With HSE (33% exact exchange) defect energies in mass action, we obtain for a crystal of CuBr grown at anion share 1 and a temperature of 100 °C, with lithium doping of 10^20.5 per cm³ a base-10 logarithm of the hole concentration per cm³ of 18.70, a log₁₀ solid solubility (cm⁻³) of 21.43 and a solute supersaturation Δμ of -0.0687 eV. Calculations on LuRh2Sb [Fm-3m] with r²SCAN yield a calculated density of 11.94 g/cm^3, an atomisation energy per atom of 5.22 eV/atom and a D(E_F) of 0.88 per eV per atom. With r²SCAN, we obtain for tetragonal TiNbPd8 [P-4m2] (no spin) a calculated density of 10.96 g/cm^3, an atomisation energy per atom of 4.87 eV/atom and a D(E_F) of 0.489 per eV per atom. Calculations on wurtzite BeO [P63mc] with r²SCAN+rVV10 yield a total magnetic moment per atom of 0.00 μB per atom. Calculations on hexagonal BaAuAs [P63/mmc] with r²SCAN+rVV10 yield a calculated density of 8.39 g/cm^3, a signed distance to the hull of all other phases (positive above) of -148 meV per atom, an atomisation energy per atom of 4.11 eV/atom and a D(E_F) of 0.03 per eV per atom. Calculations on cubic Zr4Cu7Al4 [P-43m] with r²SCAN yield a formation energy of -0.38 eV/atom. With r²SCAN, we obtain for orthorhombic NaGe3P3 [Pmc21] a formation energy of -0.22 eV/atom. Calculations on orthorhombic TbRhSb [Pnma] with r²SCAN yield an atomic volume of 21.2 Å^3/atom.